With HSEsol, we obtain for the Al1 Ca1 Zn3(100) surface in I4mm (4.2 Å film) a near-Fermi-level density of states (DOS, window half-width ≈ 0.2 eV) of 0.442 states/eV per atom.
With r2SCAN, we obtain for the La3 N2 S1(11-20) surface in P-3m1 (9.5 Å film) a near-Fermi-level density of states (DOS, window half-width ≈ 0.2 eV) of 0.371 states/eV per atom.
Calculations on the La1 Nb1 Si3(11-20) surface in P63/mmc (9.3 Å film) with r2SCAN yield a near-Fermi-level density of states (DOS, window half-width ≈ 0.2 eV) of 0.758 states/eV per atom.
With TASK, we obtain for the Ir2 Rh1(001) surface in I41/amd (5.7 Å film) a near-Fermi-level density of states (DOS, window half-width ≈ 0.2 eV) of 1.315 states/eV per atom.
With PBEsol, we obtain for the Al3 Mo1 Ru4(100) surface in I4/mmm (6.4 Å film) a near-Fermi-level density of states (DOS, window half-width ≈ 0.2 eV) of 0.962 states/eV per atom.
With r²SCAN+D3(BJ), we obtain for the In2 Mg1(001) surface in C2/c (6.9 Å film) (remark: doubtful) a near-Fermi-level density of states (DOS, window half-width ≈ 0.2 eV) of 0.624 states/eV per atom.
With AM05, we obtain for the Al2 Cu3(10-11) surface in R-3m (4.7 Å film) a near-Fermi-level density of states (DOS, window half-width ≈ 0.2 eV) of 0.401 states/eV per atom.
With PBEsol, we obtain for the (10-10) surface of FeCo5 in P-3m1 (10.2 Å film) (remark: doubtful: the cells may differ in a second way, such as a distortion that only some of them made, so their differences needn't come from the stated change) a near-Fermi-level density of states (DOS, window half-width ≈ 0.2 eV) of 1.062 states/eV per atom, a degree of spin polarisation around EF of -66.97 % and a maximum local spin moment of 2.596 μ_B.
Calculations on the As1 Sc1 Sr1(100) surface in I4/mmm (6.6 Å film) with HSE06 yield a near-Fermi-level density of states (DOS, window half-width ≈ 0.2 eV) of 0.626 states/eV per atom.
With r²SCAN+D3(BJ), we obtain for the (110) surface of Mg2IrZn2 in C2/c (8.5 Å film) a near-Fermi-level density of states (DOS, window half-width ≈ 0.2 eV) of 0.365 states/eV per atom.
Calculations on a (100)-cut slab of Ru2 Si2 Zr1 (about 8 Å thick (on the ordered crystal's own axes)) with HSE06 yield a near-Fermi-level density of states (DOS, window half-width ≈ 0.2 eV) of 0.375 states/eV per atom.
Calculations on a 2D sheet of 1T-niobium ditelluride in P-3m1 (2 layers) with HSE06+D3(BJ) yield a near-Fermi-level density of states (DOS, window half-width ≈ 0.2 eV) of 0.489 states/eV per atom.
With r²SCAN+SOC, we obtain for the Ga1 Ge1 La1 Zn2(010) surface in Imm2 (8.6 Å film) (remark: doubtful) a near-Fermi-level density of states (DOS, window half-width ≈ 0.2 eV) of 0.475 states/eV per atom.
With PBEsol, we obtain for HfTiSiGe in P21/m a near-Fermi-level density of states (DOS, window half-width ≈ 0.2 eV) of 0.376 states/eV per atom.
With HLE17, we obtain for a (11-20)-cut slab of As1 Au1 Sn1 (about 8 Å thick (on the ordered crystal's own axes)) a near-Fermi-level density of states (DOS, window half-width ≈ 0.2 eV) of 0.448 states/eV per atom.
With r²SCAN+D3(BJ)-ATM+SOC, we obtain for Mo2Ru5 in R-3m a near-Fermi-level density of states (DOS, window half-width ≈ 0.2 eV) of 1.120 states/eV per atom.